Formula  Symmetry  Method  Remark  Highest phonon wavenumber at q = 0 (without LO–TO splitting) [1/cm]
orthorhombic MoP3SiTa3  Amm2  PBEsol  without LO-TO splitting  402